Simulation summary

With LC-ωPBE, we obtain for threefold-coordinated Si with back bonds to one Ge, one O and one Si near the interface of HfO2/SiO2 on Si-strained Si0.5Ge0.5(001) (0.4 Å into the Si0.5Ge0.5 from interface 4, the lower (001) face of Si0.5Ge0.5 against SiO2, total charge 0, reaction: among the atoms of Si• + HF, a step that breaks Hf-F and forms Si-F) (remark: one path at one site in one model; the products have a lower arrangement; not checked against measurements) a formation energy of the final state from the neutral dangling bond and gas-phase HF of -1.13 eV.